Simulation summary

crystal & symmetry & system & theory & remark & a-axis lattice thermal conductivity of a single 100 nm grain [W/mK] & intragrain lattice thermal conductivity along b for a grain size of 100 nm [W/mK] & grain-interior phonon thermal conductivity parallel to c at 100 nm grain size [W/mK] \\
\hline
PdSeO$_3$ & Pnma, orthorhombic & at 600 K & r2SCAN & - & 2.0 & 4.3 & 1.2 \\
BaYAgTe$_2$S & Cmcm, orthorhombic & at 300 K & r2SCAN+rVV10 & - & 1.8 & 0.96 & 1.4 \\
Zn2Ga2O5 & R3m & at 600 K & r2SCAN & - & 4.5 & 4.5 & 2.9 \\
olivine-type NiPO4 & - & at 300 kelvin & r2SCAN+U & - & 4.3 & 5.3 & 5.0 \\
ZnVSiO$_5$ & P$\bar{1}$, triclinic & at 600 K & r2SCAN+U & - & 2.6 & 2.3 & 2.3 \\
CrAsSe$_3$ & Pnma, orthorhombic & at 600 K & r2SCAN+rVV10 & - & 0.64 & 3.0 & 0.35 \\
SmBS$_3$ & Pna2$_1$, orthorhombic & at 600 K & r2SCAN & - & 0.74 & 0.72 & 0.93 \\
bowieite (Rh$_2$S$_3$) & - & at 300 K & r2SCAN & - & 8.3 & 11 & 11 \\
perovskite HoScO$_3$ & - & at 300 K & r2SCAN & - & 2.0 & 2.2 & 2.1 \\
TiTa2O6 & P42/mnm & at 600 K & r2SCAN+U & - & 3.5 & 3.5 & 2.8 \\
Sr$_3$MnAs$_3$ & Pnma, orthorhombic & at 600 K & r2SCAN+rVV10 & metallic, and in good metals electrons carry most of the heat; the lattice part leaves out scattering by electrons, so may be too high & 0.49 & 1.1 & 0.62 \\
Ca$_2$AlVO$_5$ & Cm, monoclinic & at 600 K & r2SCAN+U & - & 2.5 & 1.9 & 2.5 \\
BiIn$_2$S$_4$ & P4/nnc, tetragonal & at 600 K & r2SCAN+rVV10 & - & 0.78 & 0.78 & 1.3 \\
stibioclaudetite (SbAsO$_3$) & - & at 300 K & r2SCAN+rVV10 & - & 2.9 & 1.2 & 2.4 \\
Cu$_2$HgIn$_2$S$_5$ & Cm, monoclinic & at 300 K & r2SCAN & - & 0.70 & 1.8 & 0.80 \\
Er(SeO$_3$)F & P2$_1$/c, monoclinic & at 600 K & r2SCAN & - & 1.7 & 1.4 & 1.3 \\
ordered ZnSnSb$_{1.5}$As$_{0.5}$ & C2, monoclinic & at 600 K & r2SCAN+rVV10 & - & 2.6 & 2.7 & 2.7 \\
PtSi$_3$P$_2$ & P1, triclinic & at 600 K & r2SCAN & - & 5.3 & 5.7 & 5.1 \\
BaNd2ZnS5 & I4/mcm & at 300 K & r2SCAN & - & 1.1 & 1.1 & 1.1 \\
ZnSiO$_3$ ilmenite & - & at 600 K & r2SCAN & - & 6.0 & 6.0 & 3.2 \\
KYW2O8 & C2/c & at 300 K & r2SCAN & - & 2.0 & 1.6 & 2.8 \\
ordered MgTe$_{0.5}$Se$_{0.5}$ & Cm, monoclinic & at 300 K & r2SCAN+rVV10 & - & 4.0 & 5.9 & 4.4 \\
Mg2MnIn3S8 & C2/m & at 600 K & r2SCAN & - & 1.3 & 1.7 & 1.5 \\
BaCoNb$_2$O$_8$ & P$\bar{1}$, triclinic & at 300 K & r2SCAN+U & - & 1.3 & 2.1 & 1.1 \\
Ba2Ca2P2O & I4/mmm & at 600 K & r2SCAN+rVV10 & - & 2.0 & 2.0 & 0.96 \\
MgSnTe2 & P3m1 & at 300 K & r2SCAN+rVV10 & - & 1.7 & 1.7 & 0.90 \\
Mg$_5$CoO$_6$ & C2/m, monoclinic & at 300 K & r2SCAN+U & - & 14 & 12 & 13 \\
Ca2SiO4 & P21/c & at 300 K & r2SCAN & - & 3.3 & 2.8 & 3.1 \\
AgCrF$_6$ & P$\bar{1}$, triclinic & at 300 K & r2SCAN+U & - & 2.9 & 2.1 & 3.4 \\
CaBiO(PO$_4$) & P$\bar{1}$, triclinic & at 300 K & r2SCAN & - & 2.1 & 1.9 & 2.2 \\
Y$_3$ONTe$_2$ & Pnma, orthorhombic & at 600 K & r2SCAN & - & 0.67 & 2.2 & 0.90 \\
SrGe3S4 & Pm & at 600 K & r2SCAN & - & 0.64 & 1.5 & 0.63 \\